Li2GeMoN4 (I-4) was studied in SOGGA, where its electron effective mass equals 0.60 electron masses.
Within optB86b-vdW, In2Se (Cmcm) (remark: doubtful: it includes the strain energy of another functional's geometry) is found to have a formation energy of -0.31 eV per atom.
NaScSe2 (P-3m1) was studied in BEEF-vdW, where its volume equals 23.8 Å³ per atom.
Within r2SCAN+D4, Rb2SCl4I2 (I4/mmm) (remark: doubtful) is found to have an electron effective mass of 0.17 electron masses.
Within DFT-PBEsol, Hf2PdIn (P4/mmm) is found to have a resistivity times mean free path, ρλ (mean over directions) of 11.86 10⁻¹⁶ Ω m², a resistivity times mean free path, ρλ (in the basal plane) of 11.11 10⁻¹⁶ Ω m², a resistivity times mean free path, ρλ (along c) of 13.70 10⁻¹⁶ Ω m², a Poisson's ratio (Hill average) of 0.331, a longitudinal speed of sound in a polycrystal of 3.900 km/s and a transverse speed of sound in a polycrystal of 1.961 km/s.
Within DFT-HSE06, SrRhSn (P4/nmm) is found to have a volume of 25.8 Å³ per atom.
La3Y3Zn3AlGa2 (Imm2) was studied in DFT-r2SCAN, where its mean distance from Ga to its 8 nearest neighbours equals 3.180 Å.
Within BEEF-vdW, AgMgSn (I4mm) (on the lattice of AgInSn) (remark: doubtful) is found to have a mean Fermi velocity of 10.08 10⁵ m/s.
Pt8NiAg (P2/m) was studied in DFT-HSE06, where its magnetic moment equals 0.49 μB per atom.
Within DFT-r2SCAN, Y3CuAl3Ge2 (P-62m) is found to have a resistivity from phonons at 300 K (in the basal plane) of 35.82 μΩ cm, a resistivity from phonons at 300 K (along c) of 45.90 μΩ cm, an electron-phonon coupling constant λ of 0.416 and an electrons' mean free path at 300 K of 5.913 nm.
Within DFT-PBEsol, HfS (P63/mmc) is found to have a density of states within about 0.2 eV of the Fermi level of 0.294 states/eV per atom, a mean Fermi velocity of 5.058 10⁵ m/s, a Drude plasma energy (mean over directions) of 3.879 eV, a Drude plasma energy (in the basal plane) of 3.854 eV, a Drude plasma energy (along c) of 3.928 eV and a resistivity times mean free path, ρλ (mean over directions) of 20.13 10⁻¹⁶ Ω m².
Within HSE12+SOC, La2RhAuC (P4/mmm) is found to have a volume of 22.1 Å³ per atom.